Calculated properties

Crystal  Case  Theory  Remark  Result
tetragonal HfO₂ (P42/nmc)  in-plane cell vectors of the polar phase's (001) plane scaled by 0% biaxial strain, own orientation of lowest energy  r²SCAN  the same calculation in r2SCAN+rVV10 missed its lab check; functionals disagree widely  mean static permittivity (at fixed strain) 130.2; static permittivity normal to the film (at fixed strain, with its fourfold axis in the film's plane) 194.8; lowest principal static permittivity (at fixed strain) 16.5; middle principal static permittivity (at fixed strain) 179.2; highest principal static permittivity (at fixed strain) 194.9
tetragonal Hf₀.₅Zr₀.₅O₂ (P42/nmc)  Hf₁₆Zr₁₆O₆₄ SQS supercell, one configuration, matched to the polar phase's (101) plane at 0% biaxial strain, own lowest-energy orientation  LDA  the same calculation in r2SCAN+rVV10 missed its lab check  mean static permittivity (at fixed strain) 45.7; static permittivity normal to the film (at fixed strain, with its fourfold axis at about 45° to the film's normal) 38.7; lowest principal static permittivity (at fixed strain) 19.1; middle principal static permittivity (at fixed strain) 57.3; highest principal static permittivity (at fixed strain) 60.7
monoclinic (P21/c) HfO2 with Sc on 6.25% of the cation sites and compensating vacancies on 1.56% of the O sites  clamped to the polar phase's (111) plane at -1% biaxial strain, in its own lowest orientation, one quasi-random Hf30Sc2O63 cell  r2SCAN+rVV10  not checked against measurements; the monoclinic phase is strongly distorted  mean static permittivity (at fixed strain) 21.5; static permittivity normal to the film (at fixed strain, with its long axis at about 55° to the film's normal, its twofold axis at about 55° to the film's normal and the normal within its acute angle) 20.4; mean optical permittivity 4.54; lowest principal static permittivity (at fixed strain) 15.1; middle principal static permittivity (at fixed strain) 20.6; highest principal static permittivity (at fixed strain) 28.9
Pca2₁ ZrO₂ with 6.25% Ce on the cation sites  (111) film, +1% biaxial strain, one Zr₃₀Ce₂O₆₄ SQS  r²SCAN  not checked against measurements  mean static permittivity (at fixed strain) 28.5; static permittivity normal to the film (at fixed strain) 28.0; mean optical permittivity 5.16; static permittivity along the long axis a (at fixed strain) 23.4; static permittivity along b (at fixed strain) 30.8; static permittivity along the polar axis c (at fixed strain) 31.4
perovskite SrTiO₃:Zr (1 Zr_Ti per 4 f.u.)  (111) film at +2% biaxial strain, space group P1, pseudocubic axes a ≤ b ≤ c, single domain at 0 K and fixed strain  r2SCAN+rVV10 with PBEsol's Born charges and ε∞  this method missed its lab check; for one orientation of the dopants; the cell is polar, so this may be a frozen ferroelectric's response; omits the quantum motion that keeps real SrTiO3 non-polar  mean static permittivity 64.4; static permittivity normal to the film 68.2; static permittivity along a 75.5; static permittivity along b 72.9; static permittivity along c 44.9
Sc-doped monoclinic Hf₀.₂₅Zr₀.₇₅O₂ (P21/c) with Sc on 6.25% of cation sites and charge-compensating vacancies on 1.56% of O sites  stress-free, Zr₂₃Hf₇Sc₂O₆₃ SQS supercell, one configuration  r2SCAN+rVV10  -  mean static permittivity (at fixed strain) 18.8; lowest principal static permittivity (at fixed strain) 15.7; middle principal static permittivity (at fixed strain) 19.7; highest principal static permittivity (at fixed strain) 21.1
rutile TiO2 with 1 Ca for Ti and 2 F for O in 8 formula units  lowest arrangement found, stress-free, space group P1, the ideal rutile cell's axes a ≤ b, single domain at 0 K and fixed strain  GGA-PBEsol  the same calculation in r2SCAN+rVV10 missed its lab check; the cell is polar, so this may be a frozen ferroelectric's response; undoped rutile TiO2 comes out much too soft  mean static permittivity 70.6; static permittivity along a 70.3; static permittivity along b 66.0; static permittivity along c 75.6
Al-doped monoclinic Hf₀.₇₅Zr₀.₂₅O₂ (P21/c) with Al on 12.5% of cation sites and charge-compensating vacancies on 3.12% of O sites  stress-free, Hf₂₁Zr₇Al₄O₆₂ SQS supercell, one configuration  HSE  -  mean static permittivity (at fixed strain) 17.4; lowest principal static permittivity (at fixed strain) 14.7; middle principal static permittivity (at fixed strain) 18.0; highest principal static permittivity (at fixed strain) 19.5
sub-stoichiometric tetragonal HfO₂ (P42/nmc) with 1.56% uncompensated vacancies on O sites  coherent with the polar phase's (111) plane at 0% biaxial strain, in its own energetically preferred orientation, Hf₃₂O₆₃ simulation cell  r²SCAN  the same calculation in r2SCAN+rVV10 missed its lab check; functionals disagree widely  mean static permittivity (at fixed strain) 119.0; static permittivity normal to the film (at fixed strain, with its fourfold axis at about 55° to the film's normal) 153.3; lowest principal static permittivity (at fixed strain) 16.9; middle principal static permittivity (at fixed strain) 116.6; highest principal static permittivity (at fixed strain) 223.6
monoclinic (P21/c) ZrO₂ with Y on 12.5% of cation sites and F on 6.25% of anion sites  stress-free, Zr₂₈Y₄O₆₀F₄ SQS supercell, one configuration  HSE  -  mean static permittivity (at fixed strain) 18.4; lowest principal static permittivity (at fixed strain) 16.1; middle principal static permittivity (at fixed strain) 19.2; highest principal static permittivity (at fixed strain) 19.9
ZrO₂:Gd,Si (P21/c monoclinic), Gd on 12.5% and Si on 6.25% of cation sites, compensating vacancies on 3.12% of O sites  stress-free, Zr₂₆Gd₄Si₂O₆₂ SQS supercell, one configuration  LDA  -  mean static permittivity (at fixed strain) 20.4; lowest principal static permittivity (at fixed strain) 17.1; middle principal static permittivity (at fixed strain) 19.8; highest principal static permittivity (at fixed strain) 24.1
monoclinic (P21/c) HfO2 with Si on 6.25% of the cation sites  clamped to the polar phase's (001) plane at +1% biaxial strain, in its own lowest orientation, one quasi-random Hf30Si2O64 cell  GGA-PBEsol  not checked against measurements  mean static permittivity (at fixed strain) 18.1; static permittivity normal to the film (at fixed strain, with its long axis in the film's plane and its twofold axis in the film's plane) 20.6; mean optical permittivity 4.86; lowest principal static permittivity (at fixed strain) 15.7; middle principal static permittivity (at fixed strain) 17.9; highest principal static permittivity (at fixed strain) 20.7
Ca-doped monoclinic ZrO₂ (P21/c) with Ca on 3.12% of cation sites and charge-compensating vacancies on 1.56% of O sites  Zr₃₁CaO₆₃ SQS supercell, one configuration, matched to the polar phase's (001) plane at 0% biaxial strain, own lowest-energy orientation  LDA  not checked against measurements  mean static permittivity (at fixed strain) 19.1; static permittivity normal to the film (at fixed strain, with its long axis along the film's normal and its twofold axis in the film's plane) 16.0; mean optical permittivity 5.24; lowest principal static permittivity (at fixed strain) 15.8; middle principal static permittivity (at fixed strain) 20.4; highest principal static permittivity (at fixed strain) 21.3
Lu-doped monoclinic Hf₀.₅Zr₀.₅O₂ (P21/c) with Lu on 18.8% of cation sites and charge-compensating vacancies on 4.69% of O sites  stress-free, Hf₁₃Zr₁₃Lu₆O₆₁ SQS supercell, one configuration  LDA  -  mean static permittivity (at fixed strain) 17.8; lowest principal static permittivity (at fixed strain) 15.8; middle principal static permittivity (at fixed strain) 18.0; highest principal static permittivity (at fixed strain) 19.7
Hf₀.₅Zr₀.₅O₂ in the tetragonal P42/nmc structure with Al replacing 6.25% of the cations, charge-balanced by vacancies on 1.56% of the O sites  Hf₁₅Zr₁₅Al₂O₆₃ SQS supercell, one configuration, matched to the polar phase's (111) plane at +2% biaxial strain, own lowest-energy orientation  r2SCAN+rVV10  this method missed its lab check; the tetragonal cell is distorted, and is tetragonal only on average  mean static permittivity (at fixed strain) 40.4; static permittivity normal to the film (at fixed strain, with its fourfold axis at about 55° to the film's normal) 34.0; lowest principal static permittivity (at fixed strain) 18.3; middle principal static permittivity (at fixed strain) 40.2; highest principal static permittivity (at fixed strain) 62.8
perovskite SrTiO3 with 1 Hf for Ti in 4 formula units  (111) film at 0% biaxial strain, space group P1, pseudocubic axes a ≤ b ≤ c, single domain at 0 K and fixed strain  GGA-PBEsol  the same calculation in r2SCAN+rVV10 missed its lab check; for one orientation of the dopants; the cell is polar, so this may be a frozen ferroelectric's response; omits the quantum motion that keeps real SrTiO3 non-polar  mean static permittivity 87.1; static permittivity normal to the film 77.9; static permittivity along a 102; static permittivity along b 108; static permittivity along c 51.6
monoclinic (P21/c) ZrO2 with Ga on 6.25% of the cation sites and Nb on 6.25% of the cation sites  stress-free, one quasi-random Zr28Ga2Nb2O64 cell  GGA-PBEsol  -  mean static permittivity (at fixed strain) 21.6; lowest principal static permittivity (at fixed strain) 17.7; middle principal static permittivity (at fixed strain) 22.7; highest principal static permittivity (at fixed strain) 24.6
monoclinic (P21/c) ZrO2 with Pb on 3.12% of the cation sites and compensating vacancies on 1.56% of the O sites  stress-free, one quasi-random Zr31PbO63 cell  HSE  -  mean static permittivity (at fixed strain) 19.9; lowest principal static permittivity (at fixed strain) 16.9; middle principal static permittivity (at fixed strain) 20.9; highest principal static permittivity (at fixed strain) 21.9
polar orthorhombic (Pca21) ZrO2 with N on 6.25% of the anion sites and compensating vacancies on 3.12% of the O sites  stress-free, Zr32O58N4 cell  LDA  the polar phase is strongly distorted; a more distorted form of the stress-free polar phase is lower  mean static permittivity (at fixed strain) 28.6; static permittivity along the long axis a (at fixed strain) 22.4; static permittivity along b (at fixed strain) 29.9; static permittivity along the polar axis c (at fixed strain) 33.4
polar orthorhombic HfO₂ (space group 29) with cation-site Co at 3.12% and compensating O vacancies on 1.56% of the O sublattice  stress-free, Hf₃₁CoO₆₃ SQS supercell, one configuration  r2SCAN+rVV10  -  mean static permittivity (at fixed strain) 20.8; static permittivity along the long axis a (at fixed strain) 18.7; static permittivity along b (at fixed strain) 22.1; static permittivity along the polar axis c (at fixed strain) 21.7
polar orthorhombic HfO₂ (space group 29) with cation-site Ba at 3.12% and compensating O vacancies on 1.56% of the O sublattice  (001) film, +2% biaxial strain, one Hf₃₁BaO₆₃ SQS  LDA  not checked against measurements  mean static permittivity (at fixed strain) 23.7; static permittivity normal to the film (at fixed strain) 23.6; mean optical permittivity 5.13; static permittivity along the long axis a (at fixed strain) 21.2; static permittivity along b (at fixed strain) 26.2; static permittivity along the polar axis c (at fixed strain) 23.6
monoclinic (P21/c) ZrO2 with Ce on 12.5% of the cation sites  clamped to the polar phase's (001) plane at +2% biaxial strain, in its own lowest orientation, one quasi-random Zr28Ce4O64 cell  r²SCAN  not checked against measurements  mean static permittivity (at fixed strain) 21.9; static permittivity normal to the film (at fixed strain, with its long axis in the film's plane and its twofold axis in the film's plane) 24.3; mean optical permittivity 5.06; lowest principal static permittivity (at fixed strain) 19.0; middle principal static permittivity (at fixed strain) 22.3; highest principal static permittivity (at fixed strain) 24.3
Y-doped monoclinic Hf₀.₅Zr₀.₅O₂ (P21/c) with Y on 6.25% of cation sites and charge-compensating vacancies on 1.56% of O sites  Hf₁₅Zr₁₅Y₂O₆₃ SQS supercell, one configuration, matched to the polar phase's (001) plane at +3% biaxial strain, own lowest-energy orientation  LDA  not checked against measurements  mean static permittivity (at fixed strain) 18.4; static permittivity normal to the film (at fixed strain, with its long axis in the film's plane and its twofold axis in the film's plane) 20.1; mean optical permittivity 5.02; lowest principal static permittivity (at fixed strain) 16.0; middle principal static permittivity (at fixed strain) 19.0; highest principal static permittivity (at fixed strain) 20.1
O-deficient orthorhombic Pca2_1 Hf₀.₇₅Zr₀.₂₅O₂ with uncompensated vacancies on 3.12% of the O sites  stress-free, Hf₂₄Zr₈O₆₂ SQS supercell, one configuration  r2SCAN+rVV10  not checked against measurements  mean static permittivity (at fixed strain) 22.1; mean optical permittivity 5.20; static permittivity along the long axis a (at fixed strain) 19.5; static permittivity along b (at fixed strain) 23.8; static permittivity along the polar axis c (at fixed strain) 23.0
monoclinic (P21/c) ZrO2 with Sr on 3.12% of the cation sites and Ta on 6.25% of the cation sites  stress-free, one quasi-random Zr29Ta2SrO64 cell  LDA  -  mean static permittivity (at fixed strain) 20.1; lowest principal static permittivity (at fixed strain) 16.1; middle principal static permittivity (at fixed strain) 21.1; highest principal static permittivity (at fixed strain) 23.0
La/Ta co-doped tetragonal HfO₂ (P42/nmc) with 12.5% La and 12.5% Ta on the cation sites  stress-free, Hf₂₄La₄Ta₄O₆₄ SQS supercell, one configuration  HSE  the same calculation in r2SCAN+rVV10 missed its lab check; the tetragonal cell is distorted, and is tetragonal only on average  mean static permittivity (at fixed strain) 35.4; lowest principal static permittivity (at fixed strain) 21.6; middle principal static permittivity (at fixed strain) 37.7; highest principal static permittivity (at fixed strain) 46.7
perovskite SrTiO₃:Ba (1 Ba_Sr per 4 f.u.)  (001) film at 0% biaxial strain, space group Pm, pseudocubic axes a ≤ b, single domain at 0 K and fixed strain  GGA-PBEsol  the same calculation in r2SCAN+rVV10 missed its lab check; functionals disagree over twofold along one direction; for one orientation of the dopants; the cell is polar, so this may be a frozen ferroelectric's response; omits the quantum motion that keeps real SrTiO3 non-polar  mean static permittivity 187; static permittivity normal to the film 210; static permittivity along a 176; static permittivity along b 176; static permittivity along c 210
rocksalt MgO/CaO (001) superlattice  2 and 2 cation planes in turn, stress-free, space group P4/nmm, pseudocubic axes a ≤ b, single domain at 0 K and fixed strain  GGA-PBEsol  not checked against measurements; r2SCAN+rVV10 misses the rise in permittivity seen in real (Be,Mg)O films  mean static permittivity 30.0; static permittivity normal to the layers 11.6; static permittivity along a 39.2; static permittivity along b 39.2; static permittivity along c 11.6
monoclinic (P21/c) ZrO2 with Y on 12.5% of the cation sites and compensating vacancies on 3.12% of the O sites, with the dopants clustered on neighbouring sites  no external stress, supercell composition Zr₂₈Y₄O₆₂  r2SCAN+rVV10  -  mean static permittivity (at fixed strain) 18.9; mean optical permittivity 4.69; lowest principal static permittivity (at fixed strain) 16.3; middle principal static permittivity (at fixed strain) 19.3; highest principal static permittivity (at fixed strain) 21.1
baddeleyite-type (P21/c) HfO₂ with La substituting 6.25% of the cations, dopant-compensating vacancies on 1.56% of the O sites and additional uncompensated vacancies on 3.12% of the O sites  stress-free, Hf₃₀La₂O₆₁ SQS supercell, one configuration  HSE  not checked against measurements  mean static permittivity (at fixed strain) 18.1; mean optical permittivity 4.58; lowest principal static permittivity (at fixed strain) 15.3; middle principal static permittivity (at fixed strain) 18.6; highest principal static permittivity (at fixed strain) 20.4
monoclinic (P21/c) Hf0.5Zr0.5O2 with Ce on 6.25% of the cation sites  clamped to the polar phase's (001) plane at -2% biaxial strain, in its own lowest orientation, one quasi-random Hf15Zr15Ce2O64 cell  LDA  not checked against measurements  mean static permittivity (at fixed strain) 18.5; static permittivity normal to the film (at fixed strain, with its long axis along the film's normal and its twofold axis in the film's plane) 15.8; mean optical permittivity 5.32; lowest principal static permittivity (at fixed strain) 15.6; middle principal static permittivity (at fixed strain) 19.2; highest principal static permittivity (at fixed strain) 20.6
perovskite BaTiO₃:Sn (3 Sn_Ti per 8 f.u.)  one quasi-random cell, stress-free, space group Cm, pseudocubic axes a ≤ b ≤ c, single domain at 0 K and fixed strain  LDA  the same calculation in r2SCAN+rVV10 missed its lab check; the cell is polar, so this may be a frozen ferroelectric's response  mean static permittivity 36.1; static permittivity along a 35.3; static permittivity along b 36.4; static permittivity along c 36.4